Calculated properties

Formula	Space group	System	Theory	Remark	Result
wurtzite GaN	P63mc	Fe on Ga's site next to Mg on Ga's site, charge -1, Cs symmetry, local vibrational mode: the highest of 3, in a phonon gap	r2SCAN	its lab check passed, but had no case like this	harmonic vibrational frequency 374 cm^-1; vibrational frequency in the harmonic approximation with magnesium-26 rather than magnesium-24 in the defect center 368 cm^-1
BN	F-43m	Au migration by the interstitial mechanism, path: the lowest for long-range travel, charge -1	PBEsol	not checked against measurements	activation barrier for hopping 5.24 eV; activation volume for migration (positive when the barrier increases with pressure) 2.6 Å^3; rate of change of the diffusion barrier with equibiaxial tensile strain in the (001) plane, lowest value over orientations -205 meV/%; rate of change of the diffusion barrier with equibiaxial tensile strain in the (001) plane, highest value over orientations 29 meV/%; minimum strain derivative of the migration barrier over orientations, uniaxial stress along [110] (tensile strain positive) -235 meV/%; maximum strain derivative of the migration barrier over orientations, uniaxial stress along [110] (tensile strain positive) 61 meV/%
HfN	Fm-3m, cubic	freestanding [110]-oriented nanowire, 1.28 nm in diameter,, 36 atoms per unit cell, composition Hf18N18	RPBE on rescaled r2SCAN geometries	not checked against measurements	per-atom excess energy E_exc vs. bulk (0 K) 0.462 eV/atom; surface excess energy based on nominal area at 0 K 2.03 J/m^2
diamond cubic Si	-	complex of substitutional carbon and substitutional sulfur, net spin moment: 1 μB for charge +1, 0 μB for charge 0	r2SCAN + one-dimensional multiphonon theory with HSE06 coupling	other routes probably dominate; such values missed their lab check badly, and real capture can be far faster	electron capture cross-section σn at 300 K via direct multiphonon emission, defect charge q = +1 before capture 7.5e-20 cm²
N2H4* on hfac-precovered Ir(111) (1.9 hfac/nm²)	-	1.61 nm² cell, hfac: hexafluoroacetylacetonate	rev-vdW-DF2	this method missed its lab check on clean surfaces	adsorption energy E_ads (negative = bound) -2.35 eV
alpha-Al2O3	-	complex of a substitutional gallium impurity at the aluminum site and a substitutional germanium impurity at the aluminum site, charge 0, spin 1/2, about C3 symmetry, nucleus: Al with 6 O at 1.84 to 1.98 Å, 3.59 Å from the atom with the most spin, mean of 3 alike	PBEsol on HSE06 geometries	this charge is never the stable one; the isotropic part lacks core polarization	a_iso(²⁷Al) 8.79 MHz; ²⁷Al anisotropic hyperfine constant b (A∥ = a + 2b) 0.63 MHz
a-InZnO (In:Zn = 2:1)	-	In atom (bonded to 5 O; 3.34 Å from the defect) at interstitial H (charge -1; as H on metal; nearest metals Zn at 1.6 Å, Zn at 1.7 Å, In at 2.9 Å, In at 3.3 Å and Zn at 3.6 Å)	LAK on r2SCAN geometries	such values missed their lab check, which had only other elements; a learned potential made the glass; usually not the lowest form at this charge; includes a lasting rearrangement of the glass	indium-115 quadrupolar coupling C_Q -280 MHz
O-covered GaAs(110) at a coverage of 2.2 O atoms/nm², starting from the clean surface	-	reaction O(g) → O(surface), in-plane supercell area: 1.35 nm2	r2SCAN+rVV10	this method missed its lab check on metals; a rebuilt layer, which a real surface needn't reach	ΔEr averaged over coverage from 0 to this value -5.39 eV
gadolinium-doped HfO2, antipolar orthorhombic phase (Pbca), 6.25% of cation sites doped, 1.56% of oxygen sites vacant as compensation	-	epitaxially strained to the (111) plane of the polar phase at +2% biaxial strain, in its own lowest-energy orientation, single Hf30Gd2O63 SQS	r2SCAN	not checked against measurements	shortest edge length of the pseudo-cubic unit cell 5.107 Å; length of the middle pseudocubic axis 5.127 Å; long-axis lattice parameter of the pseudocubic cell 5.281 Å
ScN	Fm-3m, cubic	under uniaxial tension along [110], all other stress components relaxed	PBEsol	past the first instability in r2SCAN	tensile Cauchy stress σ at a strain of 37.5% 46.4 GPa
Ge(100)-(2×1) with 0.5 ML OH and 0.5 ML H, one of each per dimer, every OH on the same side of the dimer row	-	reaction O-H* + SiH(NMe2)3 → O-SiH(NMe2)2* + HNMe2 (first ligand exchange), 1.28 nm² simulation cell	r2SCAN+rVV10	-	Si-O bond length of the newly formed bond in the product 1.65 Å
unsupported 6-cation-layer HfO2 (111) slab cleaved from the monoclinic P21/c phase	-	bare, defects per 49 Å²: 2 Gd on Hf and 1 V_O, dopant position: cation layer 1 (surface)	one-shot HSE06 on r2SCAN+rVV10 orbitals and geometries	not checked against measurements; the k-mesh can miss a band edge; 4f levels left out	depth of the valence band maximum below the vacuum level of the face near the dopants 7.37 eV; IP (far surface) 7.69 eV; electron affinity of the surface near the dopants 1.87 eV; E_vac − E_CBM at the far surface 2.19 eV; calculated electronic band gap (counting any surface states) 5.50 eV
Rh(acac)3(ads) → Rh(CH3C(O)CHC(CH2)O)(acac)2(ads) + H(ads) on C2H5-precovered Rh(111) (3.2 C2H5/nm²)	-	1.57 nm² cell, acac: acetylacetonate	rev-vdW-DF2	this method missed its lab check on clean surfaces' barriers	energy barrier for the surface reaction from the adsorbed initial state 0.51 eV; change in apparent activation energy relative to the clean surface, both measured from the gas phase 0.91 eV
Nb4N3	I4/mmm, tetragonal	substitutional vanadium impurity at the niobium site, most stable of the symmetry-inequivalent sites	RPBE on r2SCAN geometries	not checked against measurements	defect formation energy of dissolved V, chemical potentials fixed by bulk V and bulk Nb 0.24 eV
the aqueous conversion of [CoI2(H2O)4] (octahedral, quartet) to [CoI2(H2O)3] (trigonal bipyramidal, quartet)	-	balanced by liquid water	LC-ωPBE-D3(BJ)/SMD//B3LYP-D4 with no outer waters	not checked against measurements	standard free energy change ΔG° at 25 °C -2.2 kJ mol⁻¹
Ti2AlC	P63/mmc, hexagonal	chlorine trapped by the titanium vacancy, Cl with 3 Ti neighbors, one Al vacates its site to form the antisite Al_Ti	RPBE on rescaled r2SCAN geometries	not checked against measurements; the lone vacancy reconstructs, with one Al atom moved from its own site to a site of Ti	interstitial Cl–vacancy binding energy without zero-point correction (positive = attractive) 3.45 eV; vacancy trap binding energy for the chlorine interstitial (attraction positive, r2SCAN ZPVE included) 3.47 eV